Calculated properties

FrLaS2 in P6_3/mmc
functional: DFT-PBEsol
remark: without LO-TO splitting
highest Γ-point phonon frequency: 260 cm-1

CoPt3 in R-3m
functional: DFT-PBEsol
remark: without LO-TO splitting
highest Γ-point phonon frequency: 265 cm-1

ordered InSe0.75S0.25 in R3m, uniaxial [11-20] strain of -1%
functional: HSE06+D3(BJ)
remark: without LO-TO splitting
highest Γ-point phonon frequency: 280 cm-1

HgCd5S3Se3 in P3m1
functional: Stillinger-Weber (force field)
remark: without LO-TO splitting
highest Γ-point phonon frequency: 366 cm-1